Calculations on an O vacancy with added H near the interface of SiO2 on 4H-SiC(11-20) (0.6 Å into the amorphous SiO2 from interface 1) with TASK (remark: one site in one model; a metastable level in HSE06; the passivant doesn't stay bonded at the defect; the same calculation in HSE06 missed its lab check) yield a +1/0 trap level above the valence band edge of 4H-SiC of 0.78 eV and a 0/-1 trap level above the valence band edge of 4H-SiC of 1.30 eV.